First-principles data

Formula & Theory & Remark & Theoretical E$_g$ (insulator) [eV] \\
\hline
amorphous Y0.7Nb0.3O1.8 on In2AsP & dielectric-dependent PBE0 & a learned potential made the glass; this method failed its lab check & 5.417 \\
amorphous Nb0.6Hf0.4O1.67N0.42 on InGaAs2 & dielectric-dependent PBE0 & a learned potential made the glass; this method failed its lab check & 3.888 \\
a-HfO$_2$/1L-WSe$_2$ interface & dielectric-dependent PBE0 & a learned potential made the glass; this method failed its lab check & 6.232 \\
amorphous Sm0.9Ti0.1O1.55 on Si & dielectric-dependent PBE0 & a learned potential made the glass; this method failed its lab check; 4f levels left out & 5.410 \\
a-Hf$_{0.7}$Al$_{0.3}$O$_{1.35}$N$_{0.34}$/Si interface & dielectric-dependent PBE0 & a learned potential made the glass; this method failed its lab check & 4.900 \\
a-Y$_{0.8}$Ti$_{0.2}$O$_{1.6}$/4H-SiC interface & dielectric-dependent PBE0 & a learned potential made the glass & 5.506 \\
a-Y$_{0.6}$Hf$_{0.4}$O$_{1.7}$/GaN interface & dielectric-dependent PBE0 & a learned potential made the glass & 5.995 \\
a-Si$_{0.9}$Pr$_{0.1}$O$_{1.95}$/GaN interface & dielectric-dependent PBE0 & a learned potential made the glass; 4f levels left out & 8.872 \\